Mo2SSeTe2 (Cm, no. 8), 2D slab, number of layers: 4 by SCAN+rVV10 (remark: doubtful) => electron affinity 4.45 eV